First-principles data

| crystal | space group | case | method | remark | result |
|---|---|---|---|---|---|
| interface model of monoclinic HfO₂(001) on a-SiO₂ | - | O atom (bonded to 1 Si at 1.61 Å and 2 Hf at 2.26 to 2.29 Å; 4.7 Å from the defect's centre; 0.2 Å into the monoclinic HfO2 from the interface) at an O vacancy with 2 La in place of 2 Hf beside it (charge 0; 0.9 Å into the monoclinic HfO2 from the interface) in a stack | r2SCAN ΔSCF on HSE06 geometries | atoms' shifts narrowly missed their lab check; one small model of the interface; includes a wider rearrangement of the stack | E_B(O 1s, with defect) − E_B(O 1s, same atom without defect) 0.13 eV |
| amorphous HfO₂ film surface with an areal OH density of 6.7/nm² | - | reaction [C2H5O]* + HfCl4 → Cl* + [C2H5O]HfCl3 at a full inhibitor layer of ethanol (bound by EtOH + OH* → C2H5O* + H2O; 5.9 per nm²), at a gas pressure of 10 Pa, in a 1.19 nm² simulation cell | transition-state theory on r2SCAN+rVV10 | not checked against measurements; from a constrained structure, not a true saddle; in the adsorbed product the ligand only bridges to the surface; one patch of a glass that a learned potential made; the top may be a constrained point on the way into the layer; with estimated vibrations | base-10 logarithm of the reverse rate coefficient in s⁻¹ at 250 °C 1.6 |
| bilayer of α-In2Se3 (fourfold side down) in AbBcA CbBaC stacking | - | registry given bottom first, anions in caps | optB86b-vdW | not checked against measurements; rough, as the gap is nearly or fully closed; a layer's own planes slip at some shifts, so it may keep its form only by symmetry; sensitive to the choice of valence shells | energy relative to AbBcA BaAcB stacking -1.24 meV per unit cell; vertical separation between the closest atomic planes of neighboring layers 2.970 Å |
| β-Si3N4 | P63/m | La on Si's site, charge -1, La relaxed off the site, like an interstitial beside a vacancy, no free-carrier scattering, 1e20 defects/cm³ | r2SCAN + T-matrix and Boltzmann transport | this method missed its lab check on dopants that give free carriers; the defect's scattering is probably a little low; this method makes the pure crystal's conductivity far too high | 300 K lattice thermal conductivity k_⊥c 45.6 W/m·K; phonon thermal conductivity parallel to the c-axis at T = 300 K 74.3 W/m·K |
| uncharged aqueous species [Fe(OH)₂(H₂O)₃] | - | distorted trigonal bipyramidal, quintet | B3LYP-D4/C-PCM with no outer waters | - | r(O–H) for the most positive H 0.971 Å; zero point energy E_ZP 250.6 kJ/mol; co-ordination number of the iron centre 5 |
| a-InGaZnO₄ at a low density of 5.53 g/cm³ | - | Ga atom (bonded to 4 O; 3.97 Å from the defect) at an O vacancy (charge 0; the missing O was bonded to 1 In, 1 Ga and 1 Zn; nearest metals Zn at 2.2 Å, In at 2.2 Å, Ga at 2.6 Å, Zn at 3.2 Å and Zn at 3.3 Å) | HSE06 on r2SCAN geometries | such values missed their lab check; a learned potential made the glass; it may ionize in a larger cell | ⁷¹Ga NMR quadrupolar coupling parameter C_Q 18.2 MHz |
| an adlayer of Cp on Si-terminated hexagonal MoSi2(10-11) | - | 1.07 nm² cell | r2SCAN+rVV10//rev-vdW-DF2 | not checked against measurements | mean reaction energy per adsorbate for forming the adlayer from CH₄(g) and H₂(g), at 0.9 nm⁻² 6.03 eV; mean reaction energy per adsorbate for forming the adlayer from CH₄(g) and H₂(g), at 1.9 nm⁻² 6.19 eV; mean reaction energy per adsorbate for forming the adlayer from CH₄(g) and H₂(g), at 2.8 nm⁻² 6.26 eV; mean reaction energy per adsorbate for forming the adlayer from CH₄(g) and H₂(g), at 3.7 nm⁻² 6.34 eV; mean reaction energy per adsorbate for forming the adlayer from CH₄(g) and H₂(g), at 5.6 nm⁻² 6.96 eV |
| surface step Al(C₂H₅)₃Cl* + TaCl₄* → Al(C₂H₅)₂Cl* + Ta(C₂H₅)Cl₄* on the aluminum-terminated (110) face of Al₃Ta | - | - | harmonic transition-state theory on rev-vdW-DF2 | this method missed its lab check on barriers; the program warned about an electronic state; the surface itself rearranges | common logarithm of the rate constant of the forward reaction in s⁻¹ per site, at 200 °C and unit coverages -6.3; common logarithm of the rate constant of the forward reaction in s⁻¹ per site, at 300 °C and unit coverages -3.2; common logarithm of the rate constant of the forward reaction in s⁻¹ per site, at 400 °C and unit coverages -1.1 |